formula, space group, system, theory, remark, result
"hydroxylated monoclinic HfO2(-111), with 2.3 terminal OH and 2.3 bridging OH per nm²", -, "reaction O-H* + V(NMe2)4 → O-V(NMe2)3* + HNMe2 (first ligand exchange), 1.31 nm² cell", ωB97M-V//r2SCAN+rVV10, "r2SCAN+rVV10 missed its lab check on barriers; a lower path may exist; the path ends above the lowest product, and the step's own rise may be far lower", "overall barrier (largest rise from any state to a later one, desorption included) 0.67 eV"
4H-silicon carbide, "P63mc, hexagonal", "Cl_C–P_Si center, 4H structure, net charge +1, Cs-symmetric geometry", r²SCAN, -, mean distance from P to 3 C neighbours (for the defect's P) 1.810 Å; net spin moment 1 μB
AlH3(N(CH3)3)(a) → AlH3(a) + N(CH3)3(a) over Rh (111) at a F precoverage of 9.9 per nm², -, A = 1.01 nm², harmonic transition-state theory on r2SCAN+rVV10//rev-vdW-DF2, "the same calculation in rev-vdW-DF2 missed its lab check on clean surfaces' barriers; the energy of spin polarization is rev-vdW-DF2's; any barrier to entering the layer is left out; the slab's lower magnetic state isn't used; may be too fast, as any rise to the separated fragments isn't counted", "log10 of the reaction probability per collision from the gas (300 °C, if the layer doesn't block it) 0.0"
Ga-Zn-O in the amorphous phase (Ga:Zn at. ratio 2:1), -, "Zn atom (bonded to 5 O; 2.48 Å from the defect) at interstitial H (charge -1; as H on metal; nearest metals Ga at 1.6 Å, Zn at 2.5 Å, Zn at 3.0 Å, Zn at 3.1 Å and Zn at 3.2 Å)", LAK on r2SCAN geometries, such values missed their lab check; a learned potential made the glass; usually not the lowest form at this charge, quadrupole coupling C_Q of ⁶⁷Zn 27.9 MHz
exchange reaction RhH2F4(g) + BH3(g) → RhH3F3(g) + BH2F(g), -, -, ωB97X-D3(BJ), "a species has a lower, rearranged form; a species is a high-lying quartet, not what would really form", reaction entropy at 298 K and 1 bar 19.9 J/(mol K); zero-point contribution to the reaction enthalpy 10.2 kJ/mol
non-crystalline In–Ga–Zn oxide with [In]:[Ga]:[Zn] = 5:1:6, -, "O atom (neighbours Ga at 1.87 Å (which has 3 O), Zn at 1.92 Å (4 O), Zn at 2.04 Å (5 O), In at 2.43 Å (6 O); 2.78 Å from the defect) at an O vacancy holding one H (charge 0; as H on metal; the missing O was bonded to 1 In, 1 Ga and 1 Zn; nearest metals Zn at 1.7 Å, Ga at 1.8 Å, In at 2.3 Å, Zn at 3.4 Å and Zn at 3.5 Å)", HSE06 on r2SCAN geometries, a learned potential made the glass; it may ionize in a larger cell; this form is never the stable one in HSE06, net s spin on the atom (in its PAW sphere) 0.004 electrons; net p spin on the atom (in its PAW sphere) 0.052 electrons
La-substituted polar orthorhombic HfO2 with La on 6.25% of cation sites and 1.56% of the O sites vacant to compensate it, -, "ε = -1% (biaxial), (111) film, Hf30La2O63 SQS supercell, uniform P reversal along the tetragonal-mediated path", HSE06 on r2SCAN+rVV10 geometries, not checked against measurements; the tetragonal structure is distorted, switching barrier 68.1 meV per formula unit
aqueous cleavage of the Si-O bond of Si(OH)3-OAs(OH)2 (a cluster model of arsenic-doped oxide) by HF with H3PO4, -, "1 M pre-complexed etchant, +3 explicit H2O, associative route", r2SCAN-D4/SMD//B3LYP-D4, this method missed its lab check, Gibbs energy of the product complex relative to the separated reactants (25 °C) -13.8 kJ/mol